Crystal & Space group & Theory & Result \\
\hline
In3Sn & Fm-3m & r2SCAN meta-GGA & density 7.138 g/cm³; mean distance to the nearest neighbour 3.271 Å; lattice constant a 7.553 Å; mean distance from In to its 8 nearest neighbours 3.271 Å; mean distance from Sn to its 8 nearest neighbours 3.271 Å \\
monoclinic Ge$_2$SnN$_4$ & P2$_1$/m & GGA-PBE & density 5.375 g/cm³; mean distance to the nearest neighbour 1.881 Å; lattice constant a 8.350 Å; lattice constant b 3.221 Å; lattice constant c 8.418 Å; β of the conventional cell 119.2 ° \\